{"formula": "CoFeTa₄", "sg": "I422", "case": "+4.5% shear strain between [110] and [001]", "xc": "HSE06", "density of states within about 0.2 eV of the Fermi level [states/eV per atom]": 0.649, "energy relative to the unstrained cell [meV/atom]": 6.550, "shear stress [GPa]": 3.034}
{"formula": "ordered Ba₀.₅Ca₀.₅ZnGe", "sg": "P3̄m1", "xc": "HSE06", "density of states within about 0.2 eV of the Fermi level [states/eV per atom]": 0.114, "shear modulus (Hill average) [GPa]": 38.36, "Young's modulus (Hill average) [GPa]": 90.72, "elastic constant C11 [GPa]": 124.9, "elastic constant C12 [GPa]": 21.73, "elastic constant C13 [GPa]": 25.37}
{"formula": "HInO2", "sg": "R3m", "xc": "PBEsol", "energy of formation [eV per atom]": -1.48}
{"formula": "Co2NiAl", "sg": "P4/mmm", "case": "-1% uniaxial strain along [110]", "xc": "HSE03", "remark": "without LO-TO splitting", "top optical phonon [cm⁻¹]": 337}
{"formula": "Cs3Au2Br", "sg": "Immm", "xc": "PBEsol", "volume [Å³ per atom]": 45.6}
{"formula": "CaAuAgGe2", "sg": "I-4m2", "xc": "PET-OMat-S (machine-learned potential)", "elastic constant C44 [GPa]": 25.85, "Poisson's ratio (Hill average)": 0.353, "longitudinal speed of sound in a polycrystal [km/s]": 3.543, "transverse speed of sound in a polycrystal [km/s]": 1.689, "elastic Debye temperature [K]": 204.9}
{"formula": "ZnKNaS₂", "sg": "P3m1", "xc": "BEEF-vdW", "volume [Å³ per atom]": 25.8}
{"formula": "Cs2RbTlCl4", "sg": "I4/mmm", "xc": "r2SCAN", "remark": "without LO-TO splitting", "top optical phonon [cm⁻¹]": 138}